First-principles data

formula & symmetry & system & functional & remark & result \\
\hline
ScTiPd$_{6}$ & P4/mmm & V$_{Pd}^{0}$ (next to 8 Pd and 4 Ti), 32-atom supercell & optB88-vdW & doubtful & average DOS within approximately ±0.4 eV of the Fermi level 0.461 states/eV per atom \\
Cs2BaCdHgS4 & Cm & - & PET-OMAD-S (machine-learned potential) & - & Hill shear modulus 11.92 GPa; Hill Young's modulus E$_{H}$ 30.09 GPa; largest normal-mode wavenumber at the simulation cell's Brillouin-zone center 279.0 cm^-1; energy relative to the composition-weighted average of Cs$_{2}$BaCd$_{2}$S$_{4}$ and Cs$_{2}$BaHg$_{2}$S$_{4}$ in their C2/m forms -0.446 meV per atom; ν$_{H}$ 0.262; polycrystalline P-wave velocity 2.713 km s⁻¹ \\
TaPt & P4/nmm & - & EAM (force field) & doubtful: it relaxed to a cell whose proportions differ from the given one's by over 8%; without LO-TO splitting & highest-frequency Γ mode without LO–TO splitting 144 cm^-1 \\
GaAl$_{3}$PAs$_{3}$ & P3m1 & V$_{Al}^{0}$ (next to 4 As), 32-atom supercell, referenced to the pure elements & PBEsol+D3 & doubtful: it includes the strain energy of another functional's geometry & formation energy 3.8 eV \\
BaLaCuS$_{3}$ & Pnma & Cd$_{Cu}$, 1 out of 8 & HSE06 hybrid DFT & - & substitutional energy 1.4 eV \\
Ti6Ir7Al16 & Fm-3m & As substituting for Al (13-fold site), 1 in 16 & AM05 & - & average DOS within approximately ±0.4 eV of the Fermi level 0.469 states/eV per atom \\
Fe$_{6}$AlSi$_{5}$ & Immm & - & PET-OMat-S (machine-learned potential) & - & formation energy from the elements -0.5 eV atom⁻¹ \\
Zr2TaTe6 & C2/m & sheet, 2 layers & rev-vdW-DF2 & - & work function Φ 4.8 eV \\